{"compound": "Hf2Nb2CN3(110)", "space_group": "P2/m", "system": "13.3 Å thin film", "method": "r²SCAN", "density of states within about 0.2 eV of the Fermi level [states/eV per atom]": 0.350}
{"compound": "Y4Au4SiGe3", "space_group": "Cm", "method": "PET-OMAD-S (machine-learned potential)", "transverse speed of sound in a polycrystal [km/s]": 2.239, "elastic Debye temperature [K]": 273.5}
{"compound": "CdHg3STe3", "space_group": "R3m", "system": "substitutional Ga impurity at the Cd site, 1-in-4 replacement", "method": "HSE", "remark": "doubtful: it includes the strain energy of another functional's geometry", "substitution energy [eV]": 0.80}
{"compound": "HfZrCN", "space_group": "P3m1", "method": "GGA-PBEsol", "energy of formation [eV/atom]": -1.47}
{"compound": "ordered Ba0.5Ca0.5N2", "space_group": "C2", "system": "neutral Ca on the Ba site, simulation box of 24 atoms", "method": "HSE", "density of states within about 0.4 eV of the Fermi level [states/eV per atom]": 0.373}
{"compound": "RhCo(001)", "space_group": "I41/amd", "system": "12.9 Å thin film", "method": "r²SCAN", "net moment [μB/atom]": 1.56}
{"compound": "La2AgCu(010)", "space_group": "Pmn21", "system": "7.5 Å thin film", "method": "r²SCAN", "mean distance to the nearest neighbour [Å]": 2.975, "distance between the film's outermost nuclei [Å]": 6.253, "shortest distance between two atoms [Å]": 2.907}
{"compound": "Mn3N2", "space_group": "I4/mmm", "system": "substitutional Bi impurity at the Mn site (5-fold site), 1-in-24 replacement", "method": "vdW-DF2", "remark": "doubtful: it includes the strain energy of another functional's geometry", "substitution energy [eV]": 5.76}
{"compound": "ScHf6N8", "space_group": "Fm-3m", "system": "neutral B interstitial defect, supercell size: 60 atoms, reference: pure elements", "method": "r²SCAN", "remark": "doubtful", "defect formation energy [eV]": 1.11}
{"compound": "Ca3La4", "space_group": "I4/mmm", "method": "GGA-PBEsol", "density of states within about 0.2 eV of the Fermi level [states/eV per atom]": 1.236, "shear modulus (Hill average) [GPa]": 12.50, "Young's modulus (Hill average) [GPa]": 31.69, "elastic constant C11 [GPa]": 43.49, "elastic constant C12 [GPa]": 5.18, "elastic constant C13 [GPa]": 18.41}
{"compound": "HfMn6Ge6", "space_group": "P6/mmm", "system": "neutral Mn on the Ge site (site 1 of 3), simulation box of 39 atoms", "method": "r²SCAN", "mean outward shift of the defect site's first shell of neighbours [Å]": 0.045, "largest shift of a host atom [Å]": 0.153}
{"compound": "BaCa2Br6(11-20)", "space_group": "P-31m", "system": "11.0 Å thin film", "method": "r²SCAN", "computed smallest direct gap [eV]": 5.060}
{"compound": "Ba2Se3(010)", "space_group": "P-1", "system": "19.6 Å thin film", "method": "TASK", "ionization energy [eV]": 3.34}
{"compound": "Hf3Ti2TaN6(010)", "space_group": "C2/m", "system": "9.3 Å thin film", "method": "HISS", "computed band gap [eV]": 0.00}
{"compound": "Ru6Ge2Si", "space_group": "P-62m", "method": "optB88-vdW", "remark": "doubtful: it includes the strain energy of another functional's geometry", "energy of formation [eV/atom]": -0.01}
{"compound": "ordered Rb0.4Na0.6Br", "space_group": "C2/m", "system": "neutral Br-site vacancy (next to 4 Na), simulation box of 30 atoms", "method": "r²SCAN", "mean outward shift of the defect site's first shell of neighbours [Å]": -0.045, "largest shift of a host atom [Å]": 0.209}